Computed values

formula	space group	system	functional	MLIP energy of the most stable alternative ordering relative to the crystal (smallest cells, or any cell if clearly below the crystal, relaxed with the MLIP but not DFT) [meV atom⁻¹]
KO₈SbW₂	#1	pair: K Sb	a learned potential	-13